DFT results

GaN(0001), with three F for every four top Ga atoms, reaction GaCl2* + F* + SiCl4(g) → GaCl3* + SiFCl3(g) at a top Ga atom (originally bonded to 3 N and 3 F), 1.40 nm² supercell
functional: HSE06-D3(BJ)//r2SCAN+rVV10
remark: not checked against measurements; a state may be metastable; the polar slab has an unscreened field
ΔE_uptake of the ligand: -0.96 eV

clean bixbyite In2O3(111), reaction In(HCOO)2* + HCOOH(g) → In(HCOO)3* + H* (on O) at a top In atom (originally bonded to 5 O), 1.78 nm² supercell
functional: r2SCAN+rVV10
remark: not checked against measurements; a state may be metastable; the last uptake includes an O atom's return to its site
ΔE_uptake of the ligand: -1.09 eV

Cl-terminated m-HfO2(-111) (9.2 Cl nm⁻²), reaction Hf* + Cl* + C2H6(g) → Hf(C2H5)* + HCl(g) at a top Hf atom (originally bonded to 4 O and 3 Cl), 1.31 nm² supercell
functional: ωB97M-V//r2SCAN+rVV10
remark: not checked against measurements; includes the strain of a crowded layer; may include a rearrangement of the surface
ΔE_uptake of the ligand: 1.96 eV

β-ZrF4(-111), reaction Zr(C2H5)* + F* + C2H6(g) → Zr(C2H5)2* + HF(g) at a top Zr atom (originally bonded to 6 F), 1.80 nm² cell
functional: rev-vdW-DF2//r2SCAN+rVV10
remark: not checked against measurements
ΔE_uptake of the ligand: 2.87 eV

unmodified (-111) face of monoclinic-phase HfO2, reaction Hf(acnac)* + Hacnac(g) → Hf(acnac)2* + H* (on O) (acnac = 4-iminopent-2-en-2-olate) at a top Hf atom (originally bonded to 6 O), 1.31 nm² supercell
functional: RPBE//r2SCAN+rVV10
remark: not checked against measurements; a state may be metastable
ΔE_uptake of the ligand: -0.03 eV

(110)-oriented rutile SnO2 with a bare surface, reaction Sn* + Hacac(g) → Sn(acac)* + H* (on O) at a top Sn atom (originally bonded to 5 O), 1.29 nm² supercell
functional: ωB97M-V//r2SCAN+rVV10
remark: not checked against measurements; sensitive to the slab's thickness
ΔE_uptake of the ligand: -3.46 eV

ZnF2 (110), reaction Zn* + F* + CH3OH(g) → Zn(OCH3)* + HF(g) at a top Zn atom (originally bonded to 5 F), 1.65 nm² supercell
functional: HSE06-D3(BJ)//r2SCAN+rVV10
remark: not checked against measurements
ΔE_uptake of the ligand: 0.04 eV

fluorinated (0001)-oriented alpha-phase Al2O3, fluorine areal density 15.3×10¹⁴ cm⁻², reaction Al(CH3)* + F* + CH4(g) → Al(CH3)2* + HF(g) at a top Al atom (originally bonded to 3 O and 3 F), 1.37 nm² supercell
functional: ωB97M-V//r2SCAN+rVV10
remark: not checked against measurements
ΔE_uptake of the ligand: 3.18 eV

fluorinated β-Ga2O3 (010) surface with an F coverage of 11.6 nm⁻², reaction GaH* + F* + SiH4(g) → GaH2* + SiH3F(g) at a top Ga atom (originally bonded to 3 F and 2 O), 1.37 nm² supercell
functional: r2SCAN+rVV10
remark: not checked against measurements; a state may be metastable; the surface is metastable, as it has a lower form
ΔE_uptake of the ligand: 0.44 eV

HfF4(100) with a single extra HfF4 formula unit, reaction Hf(CH3)2* + F* + Al(CH3)3(g) → Hf(CH3)3* + AlF(CH3)2(g) at the added Hf atom (originally bonded to 6 F), 1.52 nm² supercell
functional: HSE06-D3(BJ)//r2SCAN+rVV10
remark: not checked against measurements
ΔE_uptake of the ligand: 0.17 eV

amorphous GaF3, reaction Ga(CH3)2* + F* + Al(CH3)3(g) → Ga(CH3)3* + AlF(CH3)2(g) at a top Ga atom (originally bonded to 5 F), 1.39 nm² cell
functional: HSE06-D3(BJ)//r2SCAN+rVV10
remark: not checked against measurements; a state may be metastable; one site of one small amorphous model
ΔE_uptake of the ligand: -0.59 eV

amorphous AlF3, reaction Al* + F* + C2H6(g) → Al(C2H5)* + HF(g) at a top Al atom (originally bonded to 5 F), 1.39 nm² supercell
functional: r2SCAN+rVV10
remark: not checked against measurements; one site of one small amorphous model
ΔE_uptake of the ligand: 2.01 eV

fluorine-terminated bixbyite-type Y2O3(111) with a F surface density of 3.1 nm⁻², reaction Y* + F* + SiCl4(g) → YCl* + SiFCl3(g) at a top Y atom (originally bonded to 3 O and 3 F), 1.94 nm² supercell
functional: HSE06-D3(BJ)//r2SCAN+rVV10
remark: not checked against measurements
ΔE_uptake of the ligand: -0.61 eV

adsorbate-free Cr2O3(01-12), reaction Cr(acac)* + Hacac(g) → Cr(acac)2* + H* (on O) at a top Cr atom (originally bonded to 5 O), 1.32 nm² supercell
functional: ωB97M-V//r2SCAN+rVV10
remark: not checked against measurements; a state may be metastable; crowded by its periodic images
ΔE_uptake of the ligand: -1.81 eV

bare anatase TiO2(101), reaction Ti(Me2amd)* + H(Me2amd)(g) → Ti(Me2amd)2* + H* (on O) (Me2amd = N,N'-dimethylacetamidinate) at a top Ti atom (originally bonded to 5 O), 1.55 nm² supercell
functional: HSE06-D3(BJ)//r2SCAN+rVV10
remark: not checked against measurements; a state may be metastable
ΔE_uptake of the ligand: -0.50 eV

fluorinated wz-ZnO(10-10), 11.9 F nm⁻², reaction Zn(HCOO)* + F* + HCOOH(g) → Zn(HCOO)2* + HF(g) at a top Zn atom (originally bonded to 4 F and 1 O), 1.34 nm² supercell
functional: rev-vdW-DF2//r2SCAN+rVV10
remark: not checked against measurements; the surface is metastable, as it has a lower form
ΔE_uptake of the ligand: -0.42 eV

HfF4 (100), reaction Hf* + F* + Al(CH3)3(g) → Hf(CH3)* + AlF(CH3)2(g) at a top Hf atom (originally bonded to 6 F), 1.52 nm² supercell
functional: r2SCAN+rVV10
remark: not checked against measurements
ΔE_uptake of the ligand: 0.18 eV

hexacoordinate site on the (100) face of ScF3, reaction Sc(CH3)* + F* + Al(CH3)3(g) → Sc(CH3)2* + AlF(CH3)2(g) at a top Sc atom (originally bonded to 6 F), 1.62 nm² supercell
functional: RPBE//r2SCAN+rVV10
remark: not checked against measurements
ΔE_uptake of the ligand: 1.29 eV

BaF2 (111), reaction Ba(acac)* + F* + Hacac(g) → Ba(acac)2* + HF(g) at a top Ba atom (originally bonded to 7 F), 1.48 nm² supercell
functional: r2SCAN+rVV10
remark: not checked against measurements
ΔE_uptake of the ligand: 0.14 eV

SrF2(111), reaction Sr* + F* + Hacac(g) → Sr(acac)* + HF(g) at a top Sr atom (originally bonded to 7 F), 1.29 nm² cell
functional: rev-vdW-DF2//r2SCAN+rVV10
remark: not checked against measurements
ΔE_uptake of the ligand: 0.54 eV

bare MgO(100), reaction Mg* + Hacac(g) → Mg(acac)* + H* (on O) at a top Mg atom (originally bonded to 5 O), 1.41 nm² cell
functional: RPBE//r2SCAN+rVV10
remark: not checked against measurements
ΔE_uptake of the ligand: -0.27 eV